[optB88-vdW//rev-vdW-DF2] RuOF* → RuO* + F* on Ru(0001) already carrying 23.6 × 10¹⁴ B adatoms/cm², supercell area of 1.02 nm² (remark: the same calculation in rev-vdW-DF2 missed its lab check on clean surfaces' barriers; the layer has a lower arrangement that the search missed; the surface itself rearranges; the search may have missed a lower arrangement of the layer; only an estimate, as no saddle converged): TS energy shift, covered minus clean surface, gas-referenced = -2.31 eV
[RPBE//rev-vdW-DF2] the reaction MoO2Br2* → MoO2Br* + Br* on Mo(110) precovered with 23.2 B per nm², 1.12 nm² cell (remark: it binds differently on the clean surface): TS energy shift, covered minus clean surface, gas-referenced = 3.82 eV